MgZn3Se4 (space group P-43m), interstitial N, an ordered alloy; DD-RSH-CAM; nearest-neighbour N–Se distance, charge state +1: 1.73 Å; nearest-neighbour N–Se distance, charge state 0: 1.83 Å; nearest-neighbour N–Se distance, charge state -1: 1.93 Å
α-Ga2O3 (R-3c) with Ge on 6.25% of the Ga sites (2.6×10²¹ cm⁻³), periodic array of neutral dopants, at the undoped r2SCAN lattice, no spin-orbit coupling; LAK on r²SCAN geometries (remark: the same calculation in HSE06 missed its lab check); height of the Fermi level above the valence band top: 5.370 eV; optical effective mass of the conduction electrons: 0.535 mₑ; unscreened Drude plasma energy: 2.58 eV